rhombohedral Ba3SrO3 (space group No. 160) by r2SCAN -> average electron effective mass 0.36 m_e
monoclinic BaIn4Sb2 (space group No. 12), neutral interstitial Sb, periodic cell with 28 atoms by r2SCAN -> N(E) within ~0.4 eV of E_F 0.327 states/eV per atom
cubic LiBa2PtO6 (space group No. 225), Pd substituting for Pt, 1/4 substitution by PBEsol+DMFT -> largest lasting magnetic moment of any d shell in the paramagnetic regime 0.066 μ_B, maximum instantaneous local moment of a d shell 1.122 μ_B
monoclinic GaAl4PSb4 (space group No. 8), neutral antisite Al on the Sb sublattice (next to 3 Al and 1 Ga), 30 atoms per supercell, pure elements as reference by LDA (remark: doubtful: it includes the strain energy of another functional's geometry) -> formation enthalpy 2.28 eV